DFT results

According to DFT (r2SCAN), Ti substituting for Bi (site 2 of 2) in a sheet of GeBi2Te4 (1 in 8) (remark: doubtful) has a total spin magnetic moment of the cell of 1 Bohr magnetons.
At the DFT (LDA) level, the (100) face of ordered PtGe<sub>0.5</sub>Si<sub>0.5</sub> (space group Pmn2<sub>1</sub>) (d<sub>slab</sub> = 7.2 Å) shows an average nearest-neighbor distance of 2.387 Å, a slab thickness between the outermost nuclei of 5.800 Å and a minimum interatomic distance of 2.324 Å.
At the DFT-PBEsol level, a neutral germanium monovacancy (V<sub>Ge</sub>) (next to 4 Si) in ordered Sn<sub>0.125</sub>Ge<sub>0.625</sub>Si<sub>0.25</sub> (space group P3m1) (32-atom simulation cell, with respect to the elemental phases) shows a formation energy E<sub>f</sub> of 2.34 eV.
According to TPSS, MoZr<sub>3</sub>C<sub>4</sub> (space group R-3m) (remark: doubtful: it includes the strain energy of another functional's geometry) has a formation enthalpy of -0.78 eV/atom.
According to vdW-DF, a neutral cadmium monovacancy (V<sub>Cd</sub>) (next to 1 Se and 3 Te) in ordered CdSe<sub>0.5</sub>Te<sub>0.5</sub> (space group R3m) (supercell of 28 atoms) (remark: doubtful: the moment doesn't fit the electron count, so bands are partly filled on this k-mesh) has a total spin magnetic moment of the cell of 0.745 Bohr magnetons and a maximum atom-resolved spin moment of 0.170 Bohr magnetons.
According to DFT-PBE, ordered Zr<sub>3</sub>Co<sub>2</sub>Ge<sub>0.5</sub>Si<sub>2.5</sub> (space group Cm) has a density of states within about 0.4 eV of the Fermi energy of 0.761 states/eV per atom.
According to MACE-MPA-0 (machine-learned potential), a neutral Au vacancy in Au (space group Fm-3m) (27-atom cell, from the pure elements) has a formation energy E<sub>f</sub> of 0.45 eV. In the lab, Au (Fm-3m) shows a vacancy formation energy of 0.97 eV (mean of at least ten determinations).
According to DFT-PBEsol, a neutral tungsten monovacancy (V<sub>W</sub>) (site 1 of 2) in MoW<sub>2</sub>NbSi<sub>8</sub> (space group P2/m) (24-atom simulation cell, with respect to the elemental phases) (remark: doubtful: it includes the strain energy of another functional's geometry) has a formation energy E<sub>f</sub> of 3.75 eV.